DFT results

Compound & Space group & Theory & Heat of formation [eV atom⁻¹] \\
\hline
V₃SBr₄Cl₃ & Cm, no. 8 & r2SCAN+U+rVV10 & -1.18 \\